{"formula": "CaPt2ZnGa", "sg": "I-4m2", "xc": "r²SCAN", "calculated band gap with spin-orbit coupling [eV]": 0.00}
{"formula": "YLaTe₂", "sg": "No. 160", "xc": "HSE", "calculated band gap with spin-orbit coupling [eV]": 0.00}
{"formula": "HgTlNa₂Cl₆", "sg": "No. 146", "xc": "r²SCAN+rVV10", "calculated band gap with spin-orbit coupling [eV]": 0.00}
{"formula": "Ga₂Te₃", "sg": "No. 8", "xc": "r²SCAN+rVV10", "calculated band gap with spin-orbit coupling [eV]": 0.00, "experiment": "Ga2Te3 (sphalerite, F-43m): band gap = 1.35 eV (298 K)"}
{"formula": "Ir₂Nb₂Sr", "sg": "No. 139", "xc": "r²SCAN", "calculated band gap with spin-orbit coupling [eV]": 0.00}
{"formula": "Sn₃Sc₇", "sg": "No. 71", "xc": "r²SCAN", "calculated band gap with spin-orbit coupling [eV]": 0.00}
{"formula": "PtCo₄Zr", "sg": "No. 216", "xc": "r²SCAN", "calculated band gap with spin-orbit coupling [eV]": 0.00}
{"formula": "BiCuMg30O32", "sg": "P4/mmm", "xc": "r²SCAN", "calculated band gap with spin-orbit coupling [eV]": 1.53}
{"formula": "Ti₄SnC₂Bi", "sg": "No. 187", "xc": "r²SCAN", "calculated band gap with spin-orbit coupling [eV]": 0.00}
{"formula": "Pb₃NiTb₅", "sg": "No. 193", "xc": "r²SCAN", "remark": "4f levels left out", "calculated band gap with spin-orbit coupling [eV]": 0.00}
{"formula": "SnPd₆Ba₂Sb", "sg": "No. 12", "xc": "r²SCAN", "calculated band gap with spin-orbit coupling [eV]": 0.00}
{"formula": "W₃Ta", "sg": "No. 65", "xc": "r²SCAN", "calculated band gap with spin-orbit coupling [eV]": 0.00}
{"formula": "SnNiP", "sg": "No. 14", "xc": "HSE", "calculated band gap with spin-orbit coupling [eV]": 0.00}
{"formula": "Sn₃Nb₁₂Sb", "sg": "No. 47", "xc": "r²SCAN", "calculated band gap with spin-orbit coupling [eV]": 0.00}
{"formula": "PtCa₃Ge₃", "sg": "No. 12", "xc": "r²SCAN", "calculated band gap with spin-orbit coupling [eV]": 0.00}
{"formula": "SnIn₄CaSe₈", "sg": "No. 160", "xc": "HSE", "calculated band gap with spin-orbit coupling [eV]": 0.00}
{"formula": "Ir₄La₄Ge₃", "sg": "No. 15", "xc": "r²SCAN", "calculated band gap with spin-orbit coupling [eV]": 0.00}
{"formula": "PbSn2Po3", "sg": "Immm", "xc": "HSE", "calculated band gap with spin-orbit coupling [eV]": 0.00}
{"formula": "PtIrCo₁₄", "sg": "No. 123", "xc": "r²SCAN", "calculated band gap with spin-orbit coupling [eV]": 0.00}
{"formula": "CoCrHf", "sg": "No. 74", "xc": "r²SCAN", "calculated band gap with spin-orbit coupling [eV]": 0.00}
{"formula": "IrRu₅W₂", "sg": "No. 38", "xc": "r²SCAN", "calculated band gap with spin-orbit coupling [eV]": 0.00}
{"formula": "PtNi₂Ag₃O₆", "sg": "No. 12", "xc": "r²SCAN+U", "calculated band gap with spin-orbit coupling [eV]": 0.00}
{"formula": "Pt₄MgY₂Ge₃", "sg": "No. 115", "xc": "r²SCAN", "calculated band gap with spin-orbit coupling [eV]": 0.00}
{"formula": "TaPd2Pt8", "sg": "C2/m", "xc": "r²SCAN", "calculated band gap with spin-orbit coupling [eV]": 0.00}